Calculated properties

* HfTi2TaNbC4N (Imm2): DFT-r2SCAN shear modulus 209 GPa, Young's modulus 503 GPa